DFT results

We ran PBEsol ΔSCF on r2SCAN geometries on a missing O atom adjacent to a S atom occupying an O lattice site (VO–SO) in monoclinic HfO2 (P2_1/c) (charge 0, on the O site with 3 Hf at 2.04 to 2.14 Å, atom: Hf with 5 O at 2.03 to 2.32 Å and 1 S at 2.36 Å, 2.2 Å from the defect) (remark: such values missed their lab check, which had only other elements; the frozen core may make Hf's shifts 10 to 20% too large) and found that its core-level Hf 4f binding-energy shift (relative to the perfect crystal) is -0.93 eV.

When a Hf atom (bonded to 6 O at 1.90 to 2.64 Å; 2.5 Å from the defect's centre; 0.8 Å into the monoclinic HfO2 from the interface) at an O vacancy (charge +1; spin moment 1 μB; 2.6 Å into the monoclinic HfO2 from the interface) in a stack of m-HfO2(001) on a-SiO2 is calculated with HSE06 ΔSCF (remark: atoms' shifts narrowly missed their lab check; one small model of the interface; the mean of any spin-split line; includes a move of the unpaired electrons, which photoemission may not show; the frozen core made Hf's shifts 21% too large in test molecules), the core-level Hf 4f binding-energy shift (relative to the same atom without the defect) is 0.08 eV.